Computed values

At the PBEsol ΔSCF on r²SCAN geometries level, a defect pair of substitutional Na on the Cu site and substitutional Zn on the Cu site in copper(I) oxide (Cu2O) (Pn-3m) (charge +1, atom: Na with 2 O at 2.11 to 2.12 Å, part of the defect) (remark: such values missed their lab check, which had only other elements) shows a Na 1s XPS chemical shift vs. Na on the Cu site (q = 0) of 0.55 eV.
According to HSE06 ΔSCF on r²SCAN geometries, a defect pair of substitutional Sn on the Si site and Na at an interstitial site in low quartz (silicon dioxide) (charge +1, atom: Na with 6 O at 2.19 to 2.47 Å and 1 Si at 2.79 Å, part of the defect) (remark: such values missed their lab check, which had only other elements) has a Na 1s core-level binding energy shift relative to interstitial Na in charge state +1 of -0.12 eV.
At the r²SCAN ΔSCF level, a defect pair of substitutional Na on the Cd site and a Te vacancy defect in sphalerite-type cadmium telluride (charge +1, atom: Na with 3 Te at 2.95 Å, part of the defect) (remark: such values missed their lab check, which had only other elements) shows a Na 1s XPS chemical shift vs. Na on the Cd site (q = -1) of 1.50 eV, an initial-state contribution to the Na 1s core-level shift relative to substitutional Na on the Cd site in charge state -1 of 1.35 eV and a final-state component of the Na 1s CLS (vs. Na_Cd with q = -1) of 0.15 eV.